First-principles data

We ran ωB97M-V//ωB97X-D3(BJ) on the gas-phase dissociation AlMe(vinyl) → AlMe + C2H3 (remark: not checked against measurements) and found that its energy required to break the bond at T = 0 K is 2.12 eV.

We ran optB88-vdW//rev-vdW-DF2 on the reaction Al(CH3CH(CH2)CH3)* + H* → Al* + CH3CH(CH3)CH3* on Al-terminated RuAl(100) (remark: the same calculation in rev-vdW-DF2 missed its lab check; a lower minimum lies just before the saddle) and found that its reaction barrier referenced to the separately adsorbed reactants is 1.40 eV.

When the gas-phase dissociation Mn(allyl) → Mn + allyl is calculated with ωB97M-V//ωB97X-D3(BJ) (remark: not checked against measurements), the energy required to break the bond at T = 0 K is 0.86 eV.

When wurtzite GaN with 12.5% Mg and 12.5% Ge on the cation sublattice (stress-free, one quasi-random Ga36Mg6Ge6N48 cell) is calculated with r2SCAN+rVV10, the effective coordination number of N is 3.9 and the average first-shell bond length of N is 1.942 Å.

When the band of the in-plane vibration of H bonded to three Co (mixed with the up-and-down vibration of H bonded to three Co; the highest in wavenumber of 4 such; 6 modes per cell) on Co(0001), with a full layer of H in fcc hollows (0.8 nm² cell) is calculated with r2SCAN+rVV10, the relative contribution of the named vibration to the band is 54 %.

When an added F atom (bonded to 5 Ti at 2.17 to 2.38 Å; 2.3 Å into the electrode from the electrode's outer plane) at interstitial F (2.3 Å into the electrode from the electrode's outer plane) in a stack of amorphous HfO2 layer between (001)-oriented TiN electrodes with an additional 5.2 oxygen atoms per square nanometre is calculated with r2SCAN meta-GGA (remark: one small model of the interface; the stack has a lower, rebuilt form; includes a wider rearrangement of the stack; atoms move off their sites; a lower structure may be missing), the ground-state QTAIM charge of F is -0.88 e.

When a free-standing (101) slab of polar orthorhombic (Pca21) ZrO2 with 8 cation layers (polar axis c, in-plane lattice relaxed, with areas as cut, with 1 × (OH⁻ added on the positive face and H⁺ added on the negative face) per 37 Å² cell) is calculated with one-shot HSE06 on r2SCAN+rVV10 orbitals and geometries (remark: not checked against measurements; sensitive to the arrangement of H; the k-mesh can miss a band edge), the ionisation potential at the positive polar surface is 6.95 eV, the ionisation energy I of the surface with negative bound charge is 7.03 eV, the Eea (positively polarised face) is 1.60 eV, the EA of the negatively polarized surface is 1.68 eV and the computed energy band gap (counting any surface states) is 5.35 eV.

We ran LAK on r2SCAN geometries on an O atom (bonded to 2 In and 1 Ga; to 3 In and 1 Ga without the defect; 2.12 Å from the defect) at an O vacancy holding two H (charge +2; as one H on metal and a hydroxyl; the missing O was bonded to 1 In and 2 Ga; nearest metals Ga at 2.0 Å, In at 2.0 Å, Ga at 2.5 Å, Zn at 3.5 Å and Ga at 3.5 Å) in non-crystalline In–Ga–Zn oxide with [In]:[Ga]:[Zn] = 2:3:1 (remark: such values missed their lab check; a learned potential made the glass; the sign means little, as η is near 1) and found that its ¹⁷O quadrupole coupling constant (C_Q) is 4.30 MHz.

When the γ-line for a rigid shift of 1/2[1-10] on the (111) plane of ZnS [F-43m, #216] (in the glide set) is calculated with HSE06 on r2SCAN geometries (remark: not checked against measurements), the γus (normal and lateral relaxation) is 769 mJ/m².

We ran LAK on r2SCAN geometries on an H atom (neighbours Zn at 1.72 Å (which has 4 O), In at 1.79 Å (5 O); nearest O at 2.35 and 2.48 Å) at interstitial H (charge -1; as H on metal; nearest metals Zn at 1.7 Å, In at 1.8 Å, Zn at 2.8 Å, In at 2.8 Å and Ga at 2.9 Å) in InGaZnO4 in the amorphous phase (remark: such values missed their lab check, which had only other elements; a learned potential made the glass; usually not the lowest form at this charge) and found that its ²H C_Q is 0.082 MHz and its electric field gradient asymmetry parameter is 0.03.

We ran r2SCAN molecular dynamics on the recoil ejection of Cl from the surface of β-Si3N4(0001) with 6.0 Cl and 6.0 NH per nm² (kick along the outward normal to the Cl atom, which has 1 Cl-Si bond to the surface and is outermost, 1.50 nm² cell at 0 K, one trajectory after a recoil of 5.867 eV) (remark: the fragment may still share charge with the slab where its flight was stopped) and found that its peak restoring force on Cl is 2.69 eV/Å, its upward displacement of the Cl atom at maximum force is 0.64 Å, its angle between the flight direction and the surface normal as the Cl comes clear is 10 degrees, its E_kin,∥(Cl) on clearing the surface is 0.04 eV, its substrate kinetic energy as the chlorine atom escapes from the surface is 0.22 eV and its maximum slab-atom displacement d_max as the Cl clears the surface is 0.18 Å.

We ran r2SCAN+rVV10 on ZrO2 with the monoclinic P21/c structure and dual cation substitution by Ba (6.25%) and W (6.25%) (stress-free, one quasi-random Zr28Ba2W2O64 cell) (remark: not checked against measurements) and found that its K_VRH is 176 GPa and its shear modulus G (VRH) is 63 GPa.